When the gas-phase reaction Ta(CH3O)5 → Ta(CH3O)3(HCHO) + CH3OH is calculated with optB88-vdW//PBE0-D3(BJ) (remark: the same calculation in ωB97M-V missed its lab check on main-group barriers; the saddle lies below the separated products), the activation enthalpy at 298 K (one step) is 178.7 kJ/mol. We ran CCSD(T)//PBE0-D3(BJ) on the gas-phase reaction TiCp(OMe)3 + H2O → TiCp(OH)(OMe)2 + MeOH (remark: not checked against measurements; the barrier from the reactants' complex may be much higher) and found that its activation enthalpy at 298 K (one step, from separated reactants) is 24.5 kJ/mol.